Within r²SCAN+rVV10, the band of the Si-O stretch of OH bonded to Hf and Si (mixed with the torsion of OH bonded to Si; 2 modes per cell) at the reacting site before the step Hf-O-H* + InMe3 → Hf-O-InMe2* + CH4 (earlier: HfCl4 binds at O-H and loses Cl as HCl, then H2O replaces the grafted group's Cl with OH, releasing HCl (three times)) on OH-terminated α-cristobalite SiO<sub>2</sub>(101) with 4.9 single Si-OH groups per nm² (1.6 nm² cell) (remark: not checked against measurements) is found to have an IR intensity per cell from the dynamic dipole normal to the surface of 35 km/mol. Within GGA-PBEsol, the band of the rock of CH3 bonded to N (mixed with the antisymmetric N-C stretch of CH3 bonded to N; the 3rd highest in wavenumber of 3 such; 4 modes per cell) at the reacting site after the step N-H* + HfCp(NMe2)3 → N-Hf(C5H5)(NMe2)2* + HNMe2 on β-Si<sub>3</sub>N<sub>4</sub>(0001) covered with NH<sub>2</sub> (6.0 nm⁻²) and NH (6.0 nm⁻²) (1.5 nm² cell) (remark: not checked against measurements; the product may have lower forms; rough, from few k-points) is found to have an in-plane infrared intensity I<sub>x</sub> + I<sub>y</sub> per cell of 7.3 km/mol.